Relaxed structures from a DFT study of tricarbonyl(1,3-cyclohexadiene)ruthenium adsorbed on Ru(0001), with a full layer of H in fcc hollows

They can include metastable forms and reference structures, such as a clean host or a free molecule. Learned potentials proposed many of the starting structures, and made any amorphous part.

A slab (C9H24O3Ru65), relaxed in r2SCAN+rVV10 with the first 32 atoms held:
101
Lattice="10.788 0 0 -5.394 9.3427 0 0 0 28" pbc="T T F"
Ru 0 1.557 5
Ru 2.697 1.557 5
Ru 5.394 1.557 5
Ru 8.091 1.557 5
Ru -1.349 3.893 5
Ru 1.349 3.893 5
Ru 4.045 3.893 5
Ru 6.743 3.893 5
Ru -2.697 6.229 5
Ru 0 6.229 5
Ru 2.697 6.229 5
Ru 5.394 6.229 5
Ru -4.045 8.564 5
Ru -1.349 8.564 5
Ru 1.349 8.564 5
Ru 4.045 8.564 5
Ru 1.349 0.779 7.126
Ru 4.045 0.779 7.126
Ru 6.743 0.779 7.126
Ru 9.44 0.779 7.126
Ru 0 3.114 7.126
Ru 2.697 3.114 7.126
Ru 5.394 3.114 7.126
Ru 8.091 3.114 7.126
Ru -1.349 5.45 7.126
Ru 1.349 5.45 7.126
Ru 4.045 5.45 7.126
Ru 6.743 5.45 7.126
Ru -2.697 7.786 7.126
Ru 0 7.786 7.126
Ru 2.697 7.786 7.126
Ru 5.394 7.786 7.126
Ru 0.006 1.555 9.232
Ru 2.702 1.554 9.234
Ru 5.399 1.555 9.23
Ru 8.096 1.555 9.231
Ru -1.344 3.889 9.232
Ru 1.354 3.89 9.233
Ru 4.05 3.889 9.231
Ru 6.748 3.89 9.233
Ru -2.691 6.226 9.23
Ru 0.005 6.226 9.232
Ru 2.702 6.226 9.232
Ru 5.399 6.226 9.232
Ru -4.042 8.561 9.234
Ru -1.343 8.562 9.232
Ru 1.353 8.562 9.233
Ru 4.051 8.561 9.233
Ru 1.355 0.776 11.335
Ru 4.054 0.774 11.338
Ru 6.748 0.776 11.336
Ru 9.448 0.775 11.338
Ru 0.009 3.108 11.338
Ru 2.704 3.108 11.339
Ru 5.402 3.105 11.336
Ru 8.099 3.109 11.338
Ru -1.342 5.447 11.337
Ru 1.356 5.448 11.338
Ru 4.051 5.448 11.336
Ru 6.753 5.447 11.335
Ru -2.688 7.782 11.337
Ru 0.008 7.782 11.338
Ru 2.704 7.779 11.335
Ru 5.4 7.782 11.342
H 8.104 0.004 12.359
H -1.338 2.327 12.377
H 1.361 2.337 12.376
H 4.054 2.331 12.377
H 6.752 2.332 12.376
H -2.684 4.663 12.372
H 0.01 4.668 12.372
H 2.704 4.666 12.372
H 5.407 4.663 12.355
H -4.032 7.011 12.368
H -1.34 7.001 12.376
H 1.354 6.999 12.373
H 4.056 6.995 12.375
H -2.679 9.33 12.366
H 0.013 9.334 12.375
H 5.39 9.337 12.368
H 6.717 5.687 14.307
H 4.243 5.1 14.357
O 1.434 0.231 14.905
O 2.405 8.437 14.929
C 6.174 5.61 15.243
C 4.798 5.282 15.27
C 3.418 8.044 15.296
C -4.644 8.73 15.274
Ru 5.05 7.339 16.006
C 6.737 5.971 16.509
H -3.047 6.384 16.488
H 3.099 5.276 16.58
C 4.181 5.361 16.56
H 7.008 4.24 17.732
C 6.396 5.15 17.734
H 4.766 3.706 17.775
C 4.902 4.793 17.764
C 4.9 8.044 17.768
H 6.678 5.706 18.63
H 4.433 5.17 18.675
O 4.826 8.389 18.857

A slab (C9H24O3Ru65), relaxed in r2SCAN+rVV10 with the first 32 atoms held:
101
Lattice="10.788 0 0 -5.394 9.3427 0 0 0 28" pbc="T T F"
Ru 0 1.557 5
Ru 2.697 1.557 5
Ru 5.394 1.557 5
Ru 8.091 1.557 5
Ru -1.349 3.893 5
Ru 1.349 3.893 5
Ru 4.045 3.893 5
Ru 6.743 3.893 5
Ru -2.697 6.229 5
Ru 0 6.229 5
Ru 2.697 6.229 5
Ru 5.394 6.229 5
Ru -4.045 8.564 5
Ru -1.349 8.564 5
Ru 1.349 8.564 5
Ru 4.045 8.564 5
Ru 1.349 0.779 7.126
Ru 4.045 0.779 7.126
Ru 6.743 0.779 7.126
Ru 9.44 0.779 7.126
Ru 0 3.114 7.126
Ru 2.697 3.114 7.126
Ru 5.394 3.114 7.126
Ru 8.091 3.114 7.126
Ru -1.349 5.45 7.126
Ru 1.349 5.45 7.126
Ru 4.045 5.45 7.126
Ru 6.743 5.45 7.126
Ru -2.697 7.786 7.126
Ru 0 7.786 7.126
Ru 2.697 7.786 7.126
Ru 5.394 7.786 7.126
Ru 0.005 1.555 9.232
Ru 2.702 1.554 9.232
Ru 5.399 1.555 9.233
Ru 8.096 1.555 9.232
Ru -1.343 3.89 9.232
Ru 1.353 3.89 9.235
Ru 4.051 3.889 9.231
Ru 6.747 3.89 9.234
Ru -2.692 6.226 9.232
Ru 0.005 6.226 9.232
Ru 2.702 6.226 9.231
Ru 5.399 6.225 9.23
Ru -4.04 8.562 9.232
Ru -1.344 8.562 9.233
Ru 1.353 8.562 9.232
Ru 4.051 8.561 9.232
Ru 1.357 0.775 11.335
Ru 4.053 0.775 11.339
Ru 6.75 0.775 11.335
Ru 9.447 0.777 11.336
Ru 0.007 3.108 11.338
Ru 2.705 3.108 11.338
Ru 5.401 3.108 11.339
Ru 8.1 3.108 11.339
Ru -1.341 5.446 11.337
Ru 1.355 5.446 11.338
Ru 4.053 5.445 11.335
Ru 6.751 5.446 11.338
Ru -2.69 7.783 11.338
Ru 0.008 7.782 11.338
Ru 2.703 7.782 11.336
Ru 5.404 7.782 11.336
H -1.339 2.324 12.38
H 1.36 2.336 12.372
H 4.056 2.329 12.378
H 6.752 2.337 12.372
H -2.689 4.667 12.374
H 0.013 4.667 12.375
H 2.706 4.662 12.368
H 5.405 4.664 12.371
H -4.033 7.005 12.374
H -1.338 7.003 12.373
H 1.356 7.006 12.375
H 4.056 7.006 12.36
H -2.683 9.334 12.374
H 0.003 9.332 12.371
H 2.717 9.333 12.36
H 5.396 9.33 12.359
H 2.788 6.222 14.331
H 5.327 6.36 14.362
O 6.966 0.532 14.915
O 0.722 0.779 14.958
C 10.669 0.089 15.323
C 3.337 6.295 15.262
C 4.75 6.373 15.28
C 2.475 9.278 15.294
Ru 3.927 8.27 16.03
C 2.705 6.475 16.534
H 1.624 6.584 16.521
C 5.327 6.62 16.567
H 6.389 6.847 16.581
H 2.947 4.732 17.745
H 5.249 4.862 17.779
C 3.274 5.779 17.752
C 4.807 5.865 17.772
C 3.867 8.982 17.794
H 2.85 6.225 18.653
H 5.154 6.358 18.682
O 3.834 9.333 18.884
